Calculations on YLu3Zr2P6 [Amm2] (+0.75% equibiaxial strain in (010)) with r2SCAN yield a longest center-to-vertex distance in the Lu coordination polyhedron of 2.797 Å and a strain along the (010) plane normal of -0.180 %.